Within r2SCAN on HSE06 geometries, Sn on As's site in zinc-blende GaAs (F-43m) (charge 0, spin 1/2, about C1 symmetry, nucleus: As with 4 Ga at 2.44 to 2.46 Å, 4.06 Å from the atom with the most spin) (remark: probably depends on the cell's size; sensitive to the k-mesh) is found to have a quadrupole coupling eQVzz/h of ⁷⁵As of 12.7 MHz and a net spin on the atom (in its Voronoi cell) of 0.043 electrons.